Computed values

GGA-PBEsol gives trigonal In2GaScO6 (space group #164) (2 + 2 superlattice) a theoretical density of 5.998 g/cm3, a ⟨dNN⟩ of 2.035 angstrom, a length of lattice vector a of 3.390 angstrom, a c lattice constant of 24.49 angstrom, an average distance from Sc to its 5 nearest neighbors of 2.021 angstrom and an average distance from Ga to its 5 nearest neighbors of 1.952 angstrom.
r²SCAN gives orthorhombic Mo2WTaAs4 (space group #25) a theoretical density of 10.78 g/cm3, a ⟨dNN⟩ of 2.560 angstrom, a length of lattice vector a of 3.357 angstrom, a lattice parameter b of 6.735 angstrom, a c lattice constant of 5.833 angstrom and an average distance from As to its 6 nearest neighbors of 2.570 angstrom.
GGA-PBE gives rhombohedral Ru2CoMnO6 (space group #146) (1 + 1 superlattice) (remark: not the ground state; doubtful) a theoretical density of 6.709 g/cm3, a ⟨dNN⟩ of 1.957 angstrom, a length of lattice vector a of 5.030 angstrom, a c lattice constant of 13.96 angstrom, an average distance from Mn to its 6 nearest neighbors of 1.980 angstrom and an average distance from Co to its 6 nearest neighbors of 2.076 angstrom.
GGA-PBE gives tetragonal NiTc (space group #129) (2 + 2 superlattice) a theoretical density of 10.26 g/cm3, a ⟨dNN⟩ of 2.552 angstrom, a length of lattice vector a of 2.628 angstrom, a c lattice constant of 7.337 angstrom, an average distance from Tc to its 12 nearest neighbors of 2.659 angstrom and an average distance from Ni to its 12 nearest neighbors of 2.578 angstrom.
GGA-PBEsol predicts that InBN2 (space group P3m1) has a theoretical density of 6.143 g/cm3, a ⟨dNN⟩ of 1.702 angstrom, a length of lattice vector a of 3.040 angstrom, a c lattice constant of 5.189 angstrom and an average distance from In to its 4 nearest neighbors of 2.077 angstrom.
GGA-PBE predicts that BaAsP (space group P6/mmm) (2 + 2 superlattice) has a theoretical density of 4.971 g/cm3, a ⟨dNN⟩ of 2.878 angstrom, a length of lattice vector a of 4.497 angstrom, a c lattice constant of 18.55 angstrom, an average distance from As to its 3 nearest neighbors of 2.596 angstrom and an average distance from P to its 3 nearest neighbors of 2.596 angstrom.
GGA-PBEsol predicts that tetragonal Cd4S2TeSe (space group #115) (2 + 2 superlattice) has a theoretical density of 5.362 g/cm3, a ⟨dNN⟩ of 2.591 angstrom, a length of lattice vector a of 4.300 angstrom, a c lattice constant of 24.13 angstrom, an average distance from Te to its 4 nearest neighbors of 2.776 angstrom and an average distance from Se to its 4 nearest neighbors of 2.633 angstrom.
GGA-PBEsol predicts that tetragonal Ga2SbAs (space group #115) (3 + 3 superlattice) has a theoretical density of 5.465 g/cm3, a ⟨dNN⟩ of 2.541 angstrom, a length of lattice vector a of 4.172 angstrom, a c lattice constant of 17.60 angstrom, an average distance from Sb to its 4 nearest neighbors of 2.612 angstrom and an average distance from As to its 4 nearest neighbors of 2.491 angstrom.
GGA-PBEsol predicts that face-centered cubic platinum has a theoretical density of 21.57 g/cm3, a ⟨dNN⟩ of 2.769 angstrom, a length of lattice vector a of 3.917 angstrom and an average distance from Pt to its 12 nearest neighbors of 2.769 angstrom. Experimentally, it has a density of 21.45 g/cm³ (native platinum) and a = 3.92 Å (cubic).
rVV10 predicts that trigonal Ta2WNbS3Te3Se2 (space group #156) (2 + 2 superlattice) has a theoretical density of 7.587 g/cm3, a ⟨dNN⟩ of 2.618 angstrom, a length of lattice vector a of 3.494 angstrom, a c lattice constant of 52.80 angstrom, an average distance from W to its 6 nearest neighbors of 2.595 angstrom and an average distance from Nb to its 6 nearest neighbors of 2.627 angstrom.
GGA-PBE predicts that orthorhombic Hf2LaRbO6 (space group #38) has a theoretical density of 7.882 g/cm3, a ⟨dNN⟩ of 2.201 angstrom, a length of lattice vector a of 8.311 angstrom, a lattice parameter b of 5.842 angstrom, a c lattice constant of 5.879 angstrom and an average distance from Hf to its 6 nearest neighbors of 2.088 angstrom.
GGA-PBEsol gives orthorhombic AuPt (space group #65) (3 + 3 superlattice) a theoretical density of 20.19 g/cm3, a ⟨dNN⟩ of 2.745 angstrom, a length of lattice vector a of 2.776 angstrom, a lattice parameter b of 4.803 angstrom, a c lattice constant of 14.51 angstrom and an average distance from Au to its 10 nearest neighbors of 2.799 angstrom.
GGA-PBEsol gives tetragonal NbTaO4F2 (space group #123) (1 + 1 superlattice) a theoretical density of 5.159 g/cm3, a ⟨dNN⟩ of 1.952 angstrom, a length of lattice vector a of 5.454 angstrom, a c lattice constant of 4.068 angstrom, an average distance from Ta to its 6 nearest neighbors of 1.966 angstrom and an average distance from Nb to its 6 nearest neighbors of 1.960 angstrom.
GGA-PBE gives PbZrO3 (space group P4mm) a theoretical density of 7.735 g/cm3, a ⟨dNN⟩ of 2.141 angstrom, a length of lattice vector a of 4.151 angstrom, a c lattice constant of 4.316 angstrom and a mean nearest-neighbor distance dNN(Zr) of 1.966 angstrom. When PbZrO3 (Pbam) is measured, the density is 8.3 g/cm³.
GGA-PBE predicts that trigonal Hg4Se2TeS (space group #156) (1 + 1 superlattice) has a theoretical density of 7.417 g/cm3, a ⟨dNN⟩ of 2.694 angstrom, a length of lattice vector a of 4.454 angstrom, a c lattice constant of 14.59 angstrom, an average distance from Te to its 4 nearest neighbors of 2.833 angstrom and an average distance from S to its 4 nearest neighbors of 2.657 angstrom.
r²SCAN gives tetragonal Bi2LiNaTe4 (space group #119) (1 + 1 superlattice) a theoretical density of 6.356 g/cm3, a ⟨dNN⟩ of 3.121 angstrom, a length of lattice vector a of 6.241 angstrom, a c lattice constant of 12.86 angstrom, an average distance from Na to its 6 nearest neighbors of 3.177 angstrom and an average distance from Li to its 6 nearest neighbors of 3.164 angstrom.
GGA-PBE predicts that hexagonal NbHfC2 (space group #187) has a theoretical density of 8.781 g/cm3, a ⟨dNN⟩ of 2.181 angstrom, a length of lattice vector a of 3.777 angstrom, a c lattice constant of 4.522 angstrom and an average distance from Hf to its 5 nearest neighbors of 2.213 angstrom.
GGA-PBEsol gives hexagonal CdMgCs2Br6 (space group #187) (2 + 2 superlattice) a theoretical density of 4.457 g/cm3, a ⟨dNN⟩ of 2.917 angstrom, a length of lattice vector a of 7.588 angstrom, a c lattice constant of 13.18 angstrom, an average distance from Cd to its 6 nearest neighbors of 2.758 angstrom and an average distance from Mg to its 6 nearest neighbors of 2.670 angstrom.
r²SCAN predicts that monoclinic ZnCdMg2Se2S2 (space group #12) (2 + 2 superlattice) has a theoretical density of 4.795 g/cm3, a ⟨dNN⟩ of 2.608 angstrom, a length of lattice vector a of 12.58 angstrom, a lattice parameter b of 3.779 angstrom, a c lattice constant of 6.625 angstrom and a lattice parameter β (conventional cell) of 99.56 °.
GGA-PBEsol predicts that cubic SnTaBa2O6 (space group #225) (1 + 1 superlattice) has a theoretical density of 7.489 g/cm3, a ⟨dNN⟩ of 2.208 angstrom, a length of lattice vector a of 8.409 angstrom, an average distance from Sn to its 6 nearest neighbors of 2.217 angstrom and an average distance from Ta to its 6 nearest neighbors of 1.987 angstrom.
GGA-PBE gives CoRuO3 (space group R3c) (remark: not the ground state) a theoretical density of 6.739 g/cm3, a ⟨dNN⟩ of 1.944 angstrom, a length of lattice vector a of 5.075 angstrom, a c lattice constant of 13.79 angstrom and an average distance from Co to its 6 nearest neighbors of 2.079 angstrom.
GGA-PBEsol predicts that orthorhombic Sn2ZrHfO8 (space group #21) has a theoretical density of 6.283 g/cm3, a ⟨dNN⟩ of 2.051 angstrom, a length of lattice vector a of 5.597 angstrom, a lattice parameter b of 10.72 angstrom, a c lattice constant of 5.597 angstrom and an average distance from Sn to its 6 nearest neighbors of 2.071 angstrom.
GGA-PBE gives zinc-blende gallium(III) nitride (space group #216) a theoretical density of 5.907 g/cm3, a ⟨dNN⟩ of 1.970 angstrom, a length of lattice vector a of 4.549 angstrom and an average distance from Ga to its 4 nearest neighbors of 1.970 angstrom. Measurements on it find a density of 6.095 g/cm³ (zincblende) and a = 4.52 Å (3C, 298 K).
GGA-PBEsol gives orthorhombic TiHfLaKO6 (space group #25) (2 + 2 superlattice) a theoretical density of 6.485 g/cm3, a ⟨dNN⟩ of 2.097 angstrom, a length of lattice vector a of 3.987 angstrom, a lattice parameter b of 15.94 angstrom, a c lattice constant of 4.032 angstrom and an average distance from Ti to its 6 nearest neighbors of 1.984 angstrom.
GGA-PBE predicts that trigonal Sc2BiYO6 (space group #164) (1 + 1 superlattice) has a theoretical density of 5.591 g/cm3, a ⟨dNN⟩ of 2.132 angstrom, a length of lattice vector a of 3.615 angstrom, a c lattice constant of 12.70 angstrom, an average distance from Y to its 6 nearest neighbors of 2.312 angstrom and an average distance from Bi to its 6 nearest neighbors of 2.404 angstrom.
LDA gives orthorhombic MoGeSi (space group #63) a theoretical density of 7.849 g/cm3, a ⟨dNN⟩ of 2.608 angstrom, a length of lattice vector a of 4.573 angstrom, a lattice parameter b of 7.962 angstrom, a c lattice constant of 4.570 angstrom and an average distance from Mo to its 10 nearest neighbors of 2.640 angstrom.
GGA-PBE predicts that rhombohedral As2FeGaO6 (space group #160) (remark: not the ground state) has a theoretical density of 4.603 g/cm3, a ⟨dNN⟩ of 1.851 angstrom, a length of lattice vector a of 5.559 angstrom, a c lattice constant of 15.02 angstrom and an average distance from As to its 3 nearest neighbors of 1.835 angstrom.
PBE+D3(BJ) predicts that orthorhombic Sb2STeI2 (space group #31) has a theoretical density of 5.745 g/cm3, a ⟨dNN⟩ of 2.819 angstrom, a length of lattice vector a of 4.137 angstrom, a lattice parameter b of 8.781 angstrom, a c lattice constant of 10.45 angstrom and an average distance from Te to its 3 nearest neighbors of 2.919 angstrom.
GGA-PBEsol predicts that Ni2Cu2AlIn (space group P3m1) (2 + 2 superlattice) has a theoretical density of 7.971 g/cm3, a ⟨dNN⟩ of 2.493 angstrom, a length of lattice vector a of 2.778 angstrom, a c lattice constant of 24.07 angstrom, an average distance from Al to its 12 nearest neighbors of 2.643 angstrom and an average distance from In to its 12 nearest neighbors of 2.748 angstrom.
PBE+D3(BJ) gives ZrSnSe4 (space group P3m1) a theoretical density of 5.784 g/cm3, a ⟨dNN⟩ of 2.701 angstrom, a length of lattice vector a of 3.781 angstrom, a c lattice constant of 12.19 angstrom and an average distance from Se to its 3 nearest neighbors of 2.702 angstrom.
GGA-PBEsol predicts that orthorhombic W2Ta2TiZr (space group #51) (1 + 1 superlattice) has a theoretical density of 13.67 g/cm3, a ⟨dNN⟩ of 2.751 angstrom, a length of lattice vector a of 5.396 angstrom, a lattice parameter b of 5.205 angstrom, a c lattice constant of 7.515 angstrom and an average distance from Ti to its 6 nearest neighbors of 2.629 angstrom.
GGA-PBEsol gives cubic GaInMn6C2 (space group #225) (1 + 1 superlattice) a theoretical density of 8.064 g/cm3, a ⟨dNN⟩ of 2.064 angstrom, a length of lattice vector a of 7.625 angstrom, an average distance from In to its 12 nearest neighbors of 2.696 angstrom and an average distance from Ga to its 12 nearest neighbors of 2.696 angstrom.